First-principles data

Q: What does DFT (PBEsol) give for an Ir_Fe center in Fe (elemental iron) in Fm-3m (1 out of 27) (remark: doubtful)?
A: The lattice parameter a is 3.452 angstrom, the mean distance between the dopant and its 12 nearest neighbours is 2.474 angstrom and the relative change in mean atomic volume is 4.189 %.

Q: What does DD-RSH-CAM give for the yttrium copper oxide YCuO3 in Pnma?
A: The computed largest spacing between adjacent energy levels near the Fermi level is 2.294 eV and the computed gap between the highest occupied and lowest unoccupied levels is 2.294 eV.

Q: What does r2SCAN meta-GGA give for Zr8OsRu intermetallic in P-1?
A: The shear sound speed (polycrystalline) is 2.496 km/s and the Debye temperature (elastic) is 302.2 K.

Q: What does DFT (PBEsol) give for the (11-20) surface of Hf2InN in R3m (9.6 Å film)?
A: The γ_surf is 1.93 J/m2.

Q: What does PET-MAD-S 1.6 (machine-learned potential) give for a neutral Ga vacancy (9-fold site) in Sr3Ga3Al2 in P21/m (32-atom cell, from the pure elements)?
A: The defect formation energy is 1.37 eV.

Task: estimate the HSE06 hybrid DFT result for the (001) face of RuCo2Ni2 intermetallic in C2/m (thickness t = 10.6 Å).
Answer: electronic density of states near the Fermi level (within about 0.2 eV) 0.452 states/eV per atom, electron spin polarization in an energy window around EF -24.34 % and maximum spin magnetic moment on a single atom 2.272 μB

Q: What does SevenNet-l3i5 (machine-learned potential) give for Y2Ni2Cu3 in C2/m?
A: The lowest zone-center optical phonon frequency (negative if imaginary) is 57.18 1/cm.

Q: What does r2SCAN+rVV10 give for a two-dimensional structure of manganese nickel sulfide MnNiS4 in C2/m (2-layer-thick film) (remark: doubtful)?
A: The electron spin polarization in an energy window around EF is 4.85 %.

Task: estimate the r2SCAN meta-GGA result for a neutral v_Si center in ordered CaIrGe0.5Si0.5 in P4mm (24-site supercell, all Δμ = 0 relative to the elemental phases).
Answer: defect formation energy 3.35 eV

Q: What does HSE06 hybrid DFT give for a Si_As center (site 4 of 4) in ordered AlP0.5As0.5 in P1 (1 out of 8) (remark: doubtful)?
A: The total spin magnetic moment of the cell is 0.000 μB and the maximum spin magnetic moment on a single atom is 0.000 μB.

Task: estimate the DFT (PBEsol) result for the (110) surface of Ti2InGa in P4/mmm (8.1 Å film).
Answer: γ_surf 1.54 J/m2

Q: What does HSE06 hybrid DFT give for the (001) surface of Ti3Ga2N in P4132 (8.5 Å film)?
A: The work function φ is 3.78 eV.

Q: What does DFT (PBEsol) give for Fe3CoSn4 in Im-3m (remark: not the ground state)?
A: The mean atomic volume is 14.8 A^3/atom.

Q: What does DFT-LDA give for the barium indium oxide Ba2InO4 in I4/mmm?
A: The mean atomic volume is 16.4 A^3/atom.

Q: What does r2SCAN+SOC give for ScHfZn2 intermetallic in Fm-3m?
A: The electronic density of states near the Fermi level (within about 0.2 eV) is 0.820 states/eV per atom and the Fermi-surface average of vF is 2.707 10⁵ m/s.

Q: What does HSE06 hybrid DFT give for In substituting for Ge in GeS2 in I-42d (1 in 16)?
A: The substitution energy is 1.26 eV.

Q: What does r2SCAN meta-GGA give for the (100) face of TaRh intermetallic in Pmma (thickness t = 20.4 Å)?
A: The work function φ is 4.43 eV.

Q: What does r2SCAN meta-GGA give for the (11-20) face of tantalum iron germanide TaFeGe in P63mc (thickness t = 6.1 Å)?
A: The mean NN distance is 2.511 angstrom, the extent of the slab's atomic coordinates along the surface normal is 4.528 angstrom and the shortest nearest-neighbor distance is 2.491 angstrom.

Task: estimate the DFT (PBEsol) result for a Fe_Ga center in niobium gallium carbide MAX phase in P63/mmc (dopant: Fe, 12.5%).
Answer: lattice parameter a 3.116 angstrom, c lattice constant 13.45 angstrom, mean distance between the dopant and its 12 nearest neighbours 2.955 angstrom and relative change in mean atomic volume -0.267 %

Task: estimate the DFT (PBEsol) result for a (001) film of Ta3GeSi5 (about 13 Å thick ({0001} on the underlying hexagonal axes), with Ga for the outermost Si).
Answer: electronic density of states near the Fermi level (within about 0.2 eV) 0.445 states/eV per atom

Task: estimate the HISS result for the (110) surface of LiSb3O4Cl2 in Amm2 (3.7 Å film).
Answer: VBM depth below vacuum 6.49 eV

Q: What does HISS give for the (110) surface of Ga2GeSe in I-42d (6.1 Å film)?
A: The computed direct gap Eg,dir is 1.003 eV.

Q: What does DFT (PBEsol) give for the (100) face of PbSnO3 (lead metastannate) in C2/m (thickness t = 18.8 Å)?
A: The electron affinity is 4.44 eV.

Task: estimate the r2SCAN meta-GGA result for ordered Mg0.5Zn0.25Hg0.25S0.25Se0.75 in Pm (remark: doubtful: it includes the strain energy of another functional's geometry).
Answer: formation enthalpy -1.04 eV atom⁻¹

Task: estimate the optB86b-vdW result for ordered Sn0.4Ge0.6S0.2Se0.8 in Cm.
Answer: mean atomic volume 24.2 A^3/atom

Q: What does r2SCAN meta-GGA give for rock-salt magnesium selenide in Fm-3m?
A: The median of the optical transition energies is 6.358 eV.

Task: estimate the HSE12 result for a Li_Cu center (4-fold site) in yttrium copper gallium germanide Y2Cu3GaGe4 in C222 (1 out of 9).
Answer: electronic density of states near the Fermi level (within about 0.4 eV) 0.127 states/eV per atom

Q: What does r2SCAN meta-GGA give for a neutral Ti-on-Al antisite (next to 2 Co and 6 Ni) in TiCoNi4Al4 in P1 (30-atom cell, from the pure elements)?
A: The defect formation energy is 0.35 eV.

Task: estimate the DFT (PBEsol) result for a S_Cl center in K2MgCl2I2 in I4/mmm (1 out of 10).
Answer: computed largest spacing between adjacent energy levels near the Fermi level 2.919 eV and computed gap between the highest occupied and lowest unoccupied levels 0.476 eV

Q: What does r2SCAN+rVV10 give for vanadium replacing Ge in wurtzite-derived magnesium germanium nitride (1 out of 8)?
A: The substitution energy is -1.09 eV.

Q: What does MS-PBEl give for Ba4Zn2PNAs2 in Pm?
A: The formation enthalpy is -0.83 eV atom⁻¹.

Task: estimate the vdW-DF-cx result for the (110) surface of MgRhCuSn in F-43m (8.9 Å film).
Answer: work function φ 3.84 eV